Simulation summary

Calculations on rhombohedral BaSiF6 (space group #166) (+3% uniaxial strain along [0001], other dimensions held) with DFT (PBEsol) yield a strain energy per atom of 4.149 meV/atom and a uniaxial stress σ (positive in tension) of 3.173 GPa.

Calculations on tetragonal Zn2MgO3 (space group #139) (+0.8% biaxial strain in the (001) plane) with PET-MAD-S 1.6 (machine-learned potential) yield a strain energy per atom of 1.012 meV/atom and an average of the two in-plane principal stresses (tension taken as positive) of 2.071 GPa.

Calculations on trigonal RhLiNa2H6 (space group #164) (-1.6% biaxial strain in the (0001) plane) with PET-MAD-S 1.6 (machine-learned potential) yield a strain energy per atom of 1.200 meV/atom and an average of the two in-plane principal stresses (tension taken as positive) of -1.111 GPa.

With DFT (r2SCAN), we obtain for Li2H4O2BrI (space group Pmm2) (+0.5% uniaxial strain along [001]) a strain energy per atom of 0.036 meV/atom and a uniaxial stress σ (positive in tension) of 0.159 GPa.

Calculations on orthorhombic AlGa6AsSb6 (space group #44) (+1% uniaxial strain along [100]) with DFT (PBEsol) yield a strain energy per atom of 0.720 meV/atom and a uniaxial stress σ (positive in tension) of 0.828 GPa.

Calculations on Sc3Al2N5 (space group R-3m) (+3% biaxial strain in the (0001) plane) with r2SCAN-L yield a strain energy per atom of 28.20 meV/atom and an average of the two in-plane principal stresses (tension taken as positive) of 14.79 GPa.

With SevenNet-l3i5 (machine-learned potential), we obtain for rhombohedral ordered PbS0.6Se0.4 (space group #166) (-3% uniaxial strain along [0001]) a strain energy per atom of 3.165 meV/atom and a uniaxial stress σ (positive in tension) of -1.162 GPa.

With PET-MAD-S 1.6 (machine-learned potential), we obtain for wurtzite GaN (space group P63mc) (+3% biaxial strain in the (10-10) plane, other dimensions held) a strain energy per atom of 27.53 meV/atom and an average of the two in-plane principal stresses (tension taken as positive) of 12.09 GPa.

Calculations on monoclinic PtVGe (space group #11) (+4.5% biaxial strain in the (100) plane) with PET-OMat-S (machine-learned potential) yield a strain energy per atom of 34.02 meV/atom and an average of the two in-plane principal stresses (tension taken as positive) of 7.151 GPa.

Calculations on rhombohedral MgTe (space group #166) (+1% biaxial strain in the (0001) plane) with MACE-MPA-0+D3(BJ) (machine-learned potential) yield a strain energy per atom of 1.543 meV/atom and an average of the two in-plane principal stresses (tension taken as positive) of 0.753 GPa.

Calculations on tetragonal AgMgRbTe2 (space group #119) (+0.5% uniaxial strain along [001]) with mBEEF yield a strain energy per atom of 0.059 meV/atom and a uniaxial stress σ (positive in tension) of 0.146 GPa.

With DFT (r2SCAN), we obtain for orthorhombic CsO (space group #64) (+2.25% uniaxial strain along [010], other dimensions held) a strain energy per atom of 1.660 meV/atom and a uniaxial stress σ (positive in tension) of 0.882 GPa.

With DFT (PBEsol), we obtain for rhombohedral ordered HgSe0.4Te0.6 (space group #160) (-0.75% uniaxial strain along [1-100]) a strain energy per atom of 0.151 meV/atom and a uniaxial stress σ (positive in tension) of -0.231 GPa.

With PET-OMAD-S (machine-learned potential), we obtain for rutile SnO2 (space group #136) (+1.5% shear strain between [001] and [110]) a strain energy per atom of 0.739 meV/atom and a shear stress τ of 1.302 GPa.

Calculations on Tl2Pb2S3 (space group C2/m) (-2% biaxial strain in the (001) plane) with r2SCAN+rVV10+SOC yield a strain energy per atom of 5.050 meV/atom and an average of the two in-plane principal stresses (tension taken as positive) of -1.476 GPa.

With SCAN+rVV10, we obtain for FrInO2 (space group I-42d) (+2% uniaxial strain along [100]) a strain energy per atom of 1.861 meV/atom and a uniaxial stress σ (positive in tension) of 1.504 GPa.